Computed values

r²SCAN+rVV10 gives a surface Si atom (bonded to 3 Si, and to N of the adsorbate; 0.4 Å below the adsorbate-free surface's top heavy atom) beside intact adsorbed aniline on Si(100)-p(2×2) (clean, buckled dimers) (surface coverage 0.85 nm⁻²) a d_min(Si–Si) of 2.35 angstrom, a length of the longest silicon–silicon bond of 2.40 angstrom and a substrate–adsorbate bond distance d(Si–N) of 2.08 angstrom.